DFT results

Formula	Space group	Functional	Result
Ag-In-Ga compound AgInGa11	C2/m, No. 12	r²SCAN	ε″ (interband, 3 eV) 8.1; ε″ (interband, 5 eV) 1.8
La-Zn-In compound La2Zn6In	P-3m1, No. 164	r²SCAN	ε″ (interband, 0.5 eV) 106; ε″ (interband, 0.75 eV) 57; ε″ (interband, 1 eV) 35; ε″ (interband, 1.25 eV) 36; ε″ (interband, 1.5 eV) 32; ε″ (interband, 2 eV) 21
Sc-Cu-Zn compound Sc2Cu3Zn	P63/mmc, No. 194	r²SCAN	ε″ (interband, 3 eV) 8.0; ε″ (interband, 5 eV) 6.1
Ca-In compound CaIn3	I4/mmm, No. 139	r²SCAN	ε″ (interband, 0.5 eV) 61; ε″ (interband, 0.75 eV) 49; ε″ (interband, 1 eV) 43; ε″ (interband, 1.25 eV) 44; ε″ (interband, 1.5 eV) 33; ε″ (interband, 2 eV) 16
BaMgAgSb2	I-4m2	r²SCAN+rVV10	ε″ (interband, 0.5 eV) 15; ε″ (interband, 0.75 eV) 11; ε″ (interband, 1 eV) 8.1; ε″ (interband, 1.25 eV) 7.6; ε″ (interband, 1.5 eV) 7.7; ε″ (interband, 2 eV) 8.1
zirconium aluminum germanide Zr4AlGe	I422, No. 97	r²SCAN	ε″ (interband, 3 eV) 13; ε″ (interband, 5 eV) 9.5
scandium copper carbide Sc6CuC4	Cmcm, No. 63	r²SCAN	ε″ (interband, 3 eV) 9.5; ε″ (interband, 5 eV) 7.5
barium lanthanum nickel phosphide BaLaNi2P2	P-3m1, No. 164	r²SCAN	ε″ (interband, 3 eV) 7.6; ε″ (interband, 5 eV) 5.5
ordered Hf0.2Zr0.8Co	P4/mmm, No. 123	r²SCAN	ε″ (interband, 3 eV) 19; ε″ (interband, 5 eV) 12
HfZr2Zn2	P4/mbm	r²SCAN	ε″ (interband, 3 eV) 10; ε″ (interband, 5 eV) 8.8
Th5GeSe4	Immm, No. 71	r²SCAN+rVV10	ε″ (interband, 0.5 eV) 58; ε″ (interband, 0.75 eV) 48; ε″ (interband, 1 eV) 25; ε″ (interband, 1.25 eV) 13; ε″ (interband, 1.5 eV) 8.3; ε″ (interband, 2 eV) 5.5
La3MgP2N6	P-3m1, No. 164	r²SCAN	ε″ (interband, 0.5 eV) 12; ε″ (interband, 0.75 eV) 7.5; ε″ (interband, 1 eV) 2.9; ε″ (interband, 1.25 eV) 0.46; ε″ (interband, 1.5 eV) 0.53; ε″ (interband, 2 eV) 0.99
Ca-Cu-Zn compound Ca6CuZn5	Cmmm, No. 65	r²SCAN	ε″ (interband, 0.5 eV) 54; ε″ (interband, 0.75 eV) 16; ε″ (interband, 1 eV) 7.4; ε″ (interband, 1.25 eV) 4.8; ε″ (interband, 1.5 eV) 3.9; ε″ (interband, 2 eV) 5.7
La-Pt-Zn compound La2Pt3Zn2	Cmcm, No. 63	r²SCAN	ε″ (interband, 3 eV) 15; ε″ (interband, 5 eV) 6.8
titanium	R-3m, No. 166	r²SCAN	ε″ (interband, 0.5 eV) 49; ε″ (interband, 0.75 eV) 47; ε″ (interband, 1 eV) 45; ε″ (interband, 1.25 eV) 33; ε″ (interband, 1.5 eV) 28; ε″ (interband, 2 eV) 24
Sn-Bi compound Sn2Bi	Fmmm, No. 69	r²SCAN+rVV10	ε″ (interband, 3 eV) 5.8; ε″ (interband, 5 eV) 2.4